Calculated properties

| Formula | Case | Theory | Remark | Result |
|---|---|---|---|---|
| amorphous SiO2 surface with OH at an areal density of 4.1 nm⁻² | C atom (in C3H9Si; bonded to 3 H and Si; one of 3 alike) of the adsorbed product of the step O-H* + SiMe3Cl → O-SiMe3* + HCl, adsorbed at a surface density of 0.69 × 10¹⁴ per cm² | r²SCAN ΔSCF on r²SCAN+rVV10 geometries | not checked against measurements; one small patch, and a learned potential made the glass; the surface is metastable, as it has a lower form; the product may have lower forms | ΔBE(C 1s) vs. C bonded to 3 H and 1 Si in Me3SiCl(g) -0.38 eV; initial-state part of the C 1s shift (relative to C bonded to 3 H and Si in gaseous SiMe3Cl) 0.20 eV; final-state (screening) part of the C 1s shift (relative to C bonded to 3 H and Si in gaseous SiMe3Cl) -0.58 eV |
| c-In2O3 | Co_i defect | HSE06 | a lower state may be missing; less sure for a partly filled d or f shell; the host's gap may be too narrow; this method missed its lab check | trap level Et − Ev (2+/3+) 0.58 eV; trap depth Ec − Et (2+/3+) 2.02 eV |
| unsupported (112) nanosheet comprising 5 cationic layers of t-HfO2 (P42/nmc) | 3.6 x 3.6 x 5.2 Å reference cell for hkl, uncovered surfaces, symmetry kept fixed | LDA on r²SCAN+rVV10 geometries | not checked against measurements; keeps its phase only while its symmetry is held | surface energy γ (mean of both faces) 2.00 J/m²; relative energy ΔE referenced to monoclinic P21/c bulk 1020.5 meV per cation; abs(E_vac(top face) − E_vac(bottom face)) 0.00 eV |
| the aqueous cleavage of the Si-O bond of Si(OH)F2-OSiH3 (a cluster model of SiO2) by acetic acid | 3 further explicit waters, etchant at 1 mol/L, associative path | ωB97M-V/SMD//B3LYP-D4 | this method missed its lab check | gas-phase electronic component of the free-energy barrier at 25 °C 8.9 kJ/mol; contribution of implicit solvation to the free energy of activation at 25 °C 8.3 kJ/mol; ZPE part of the Gibbs barrier (25 °C) 3.2 kJ/mol; thermal contribution to the activation enthalpy (excluding zero-point energy) at 25 °C 0.9 kJ/mol; ΔG‡ − ΔH‡ at 25 °C (entropic term, −TΔS‡) 51.6 kJ/mol |
| bare Si(100) in the p(2×2) buckled-dimer reconstruction | N atom (in C9H17HfN2; bonded to 2 C and Hf) of the adsorbed product of the step HfCp(NMe2)3 → Hf(C5H5)(NMe2)2* + NMe2*, adsorbed at a surface density of 0.85 × 10¹⁴ per cm² | HSE06 ΔSCF on r²SCAN+rVV10 geometries | its lab check passed, but had no case like this; the product may have lower forms | N 1s core ionization energy (relative to the vacuum level of the surface with no adsorbate, calibrated using one experimental peak) 403.51 eV |
| isolated B⁰–Mn⁰ atom pair | spin-polarized (unrestricted), lowest state found | scalar-relativistic MP2 | unlike r2SCAN's | 2M_S at R = 0.6 Å 0.00; 2M_S at R = 0.7 Å 0.00; 2M_S at R = 1.2 Å 0.00; 2M_S at R = 1.3 Å 0.00; 2M_S at R = 1.4 Å 0.00 |
| gas-phase reaction ZrI4 → ZrI3 + I | - | a collision-limit estimate on CCSD(T)//PBE0-D3(BJ) | not checked against measurements | upper limit of log10 k∞ (k∞ in s⁻¹) at 200 °C -18.9; upper limit of log10 k∞ (k∞ in s⁻¹) at 300 °C -12.5; upper limit of log10 k∞ (k∞ in s⁻¹) at 400 °C -8.0 |
| reaction Ru(PhEt)(chd)* → Ru(cyclo[CH2CHCHCHCHCH])(PhEt)* + H* on Ru(0001) precovered with 7.5 NH per nm² | 1.59 nm² cell, PhEt: ethylbenzene, chd: 1,3-cyclohexadiene | RPBE//rev-vdW-DF2 | any barrier to entering the layer is left out | Ea,app (from the gas-phase reactant) 1.76 eV |